1. a 2-atom Fe cluster on Ag(111), lowest flat-lying form: r2SCAN+rVV10 shortest Fe-Fe internuclear distance in the cluster 2.20 angstrom, shortest distance to a surface Ag atom 2.59 angstrom, overall charge state of the cluster from Bader charge analysis 0.52 e, ms of the cluster (Hirshfeld, net) 6.8 Bohr magnetons, binding energy of the cluster to the surface, relative to the free cluster in the same frozen geometry (positive if bound) 3.51 eV